Formula, Space group, Case, Method, Result, experiment
MnO20Ru4Sr10, #139, -, "PBEsol+DMFT at 600 K, paramagnetic", maximum root-mean-square z component of the instantaneous local moment in DMFT 3.18 μB; largest persistent on-site moment along one axis in the paramagnetic DMFT solution 2.98 μB; calculated energy gap of the paramagnetic state from dynamical mean-field theory 0.0 eV, -
Ba3Fe2O6, Cmce, "double counting: fixed, bands: pbesol, kelvin: 600", PBEsol+DMFT at 600 K with a fixed double counting, magnetic-ion share of the DMFT DOS at the gap edge where that share is smaller (0 if gapless or if a wide band sets the gap) 31 %, -
BLi2NaO8P2, #2, -, derived from diffusion Monte Carlo on cohesion (with LDA's fixed nodes) and from the RPA on formation and cohesion (on r2SCAN's orbitals), cohesive-energy deficit in the random-phase approximation (RPA) 0.24 eV/atom, -
SnSr2, #62, -, HSE06, calculated band gap E_g 0.59 eV, -
Ag2MgGeTe4, I-4, -, r2SCAN, ρ 5.35 g/cm^3; decomposition energy (negative if stable) 4 meV atom⁻¹; cohesive energy E_c 2.88 eV/atom, -
Al2CuMn, #139, "u: 5.9, double counting: fixed, bands: r2scan, kelvin: 600", r2SCAN+DMFT at 600 K with U = 5.9 eV and a fixed double counting, magnetic-ion share of the DMFT DOS at the gap edge where that share is smaller (0 if gapless or if a wide band sets the gap) 0.00 %, -
PbS3, #11, -, r2SCAN+rVV10, calculated E_g^dir 0.45 eV, -
AlGeTe3, #148, -, r2SCAN+rVV10, calculated band gap E_g 1.37 eV, -
Ga2O4V, #91, -, r2SCAN+U, bulk modulus K 202 GPa, -
Heusler Co2FeGa, -, -, r2SCAN, ρ 8.86 g/cm^3; decomposition energy (negative if stable) -14 meV atom⁻¹; cohesive energy E_c 4.49 eV/atom; total density of states (TDOS) at E_F 0.34 per eV per atom, -
MnO7P2, #176, -, "PBEsol+DMFT at 600 K, paramagnetic", maximum root-mean-square z component of the instantaneous local moment in DMFT 3.15 μB; largest persistent on-site moment along one axis in the paramagnetic DMFT solution 2.97 μB, -
Al5N3O3, #25, -, diffusion Monte Carlo on cohesion (with LDA's fixed nodes), DMC cohesive energy 5.99 eV/atom, -
PdSn, Pnma, -, "PBEsol+DMFT at 600 K with a fixed double counting, paramagnetic", "E_g (DMFT, paramagnetic) 0.0 eV; correlation-induced mass enhancement calculated with DMFT 1.01; DMFT-calculated electronic heat capacity coefficient per f.u. 1.2 mJ/(mol K²); maximum root-mean-square z component of the instantaneous local moment in DMFT 0.70 μB; largest persistent on-site moment along one axis in the paramagnetic DMFT solution 0.00 μB", "band gap 0 eV (B31, a metal, no gap)"
Al5NbTi2, #127, -, r2SCAN, modulus of rigidity 89 GPa; elastic modulus 216 GPa, -
CaMoO4 (calcium molybdate), #216, -, AFQMC on cohesion (with the RPA's size correction), AFQMC atomization energy per atom 5.66 eV/atom; correlation fraction of the cohesive energy (E_coh^corr/E_coh) 47.1 %, -
ZnGaAsS, R3m, -, r2SCAN, formation energy -0.68 eV/atom, -